LuScTa2O8 in P2, -3% [001] uniaxial strain by MACE-MPA-0+D3(BJ) (machine-learned potential) -> V/N 11.9 Å3/atom
ordered Si0.5Sn0.5 in P6_3mc by B3LYP -> calculated E_gap 1.35 eV
MnFe3Co2Ni2 in Fmmm, -1% biaxial strain in the (001) plane by DFT (PBE) -> cell parameter a 6.103 Å, b-axis lattice constant 7.696 Å, c 7.904 Å, ρ 8.189 g/cm³, nearest-neighbor distance averaged over all atoms 2.456 Å, shortest Ni–X distance (X in the first shell) 2.456 Å
Na3RbF4 in Imma, Imma order with 50% unlike pairs by MS2 (remark: doubtful: it includes the strain energy of another functional's geometry) -> E_f -2.48 eV per atom
NdZn2Si2 in I4/mmm by SevenNet-l3i5 (machine-learned potential) -> V/N 18.5 Å3/atom
NiSi2 in I4/mmm by DFT (PBE) -> N(E) within ~0.2 eV of EF 0.552 states/eV per atom, Fermi velocity averaged over the Fermi surface 6.202 10⁵ m/s, energy difference ΔE with respect to the fluorite structure 370.8 meV per atom
ordered In0.5Ga0.5Sb in F-43m by DFT (PBEsol) -> E_f -0.09 eV per atom
ordered KCl0.6Br0.4 in R-3m by DFT (PBEsol) -> effective mass of electrons 0.41 m_e
BiRuO3 in Pm-3m by DFT (PBE) -> magnetic moment 0.19 Bohr magnetons per atom
Ruddlesden-Popper Sr3Mo2O7, +2% biaxial (001) strain at constant perpendicular cell length by RPBE -> N(E) within ~0.4 eV of EF 0.394 states/eV per atom, mean biaxial stress (tension positive) 5.789 GPa
Ga4As3Bi in Pmm2, +0.75% biaxial strain in the (001) plane by r2SCAN meta-GGA -> N(E) within ~0.2 eV of EF 0.006 states/eV per atom, ΔE vs. the undeformed cell 0.825 meV per atom, mean biaxial stress (tension positive) 0.775 GPa
Nb2O5 in Pmmn, (010)-plane biaxial strain: +1.5% by DFT (PBE) -> calculated minimum vertical band gap 2.917 eV [measured: unstrained Nb2O5 (orthorhombic, Pbam): band gap = 3.5 eV]
CaSnO2S in P4/mmm by SevenNet-0 (machine-learned potential) -> incompressibility 107 GPa
GaAlN2 in P3m1 by LAK -> V/N 11.1 Å3/atom
Pt3Fe in Cmmm by DFT (PBE) -> magnetic moment 1.02 Bohr magnetons per atom [measured: Pt3Fe (disordered fcc, Fm-3m): saturation moment per atom = 1 μB (disordered by cold working, low temperature)]
CuSb2GaSe5 in P3m1 by PW91 (remark: doubtful: it includes the strain energy of another functional's geometry) -> E_f -0.24 eV per atom
TiNb5N6 in R32 by r2SCAN meta-GGA -> E_f -1.44 eV per atom
ZrTi3Nb2N6 in P4/mmm by DFT-LDA -> calculated E_gap 0.00 eV
ordered Na0.5Li0.5C in C2/c, (001)-plane biaxial strain: -1.5% by mBJ -> calculated E_gap 4.91 eV
Ca2SrP2O8 in R-3m, +3.6% axial strain along [0001] at fixed cross-section by PBEsol+D3(BJ) -> effective mass of electrons 1.21 m_e
CaMgNF in I-4m2 by r2SCAN meta-GGA -> calculated minimum vertical band gap 1.487 eV
CrMnPt2Cd2 in R3m by DFT (PBE) (remark: not the ground state) -> ρ 9.715 g/cm³, nearest-neighbor distance averaged over all atoms 2.709 Å, cell parameter a 4.448 Å, c 21.60 Å, ⟨dNN⟩ (Mn site, 10-fold coordination) 2.969 Å
CoSi2 in Cmce by DFT-LDA -> N(E) within ~0.4 eV of EF 0.292 states/eV per atom
AgCdN in P-6m2 by DFT (PBEsol) -> N(E) within ~0.2 eV of EF 0.082 states/eV per atom, GH 21.35 GPa, Young's modulus (Voigt–Reuss–Hill average) 59.50 GPa, C11 112.4 GPa, C12 91.07 GPa, C13 48.11 GPa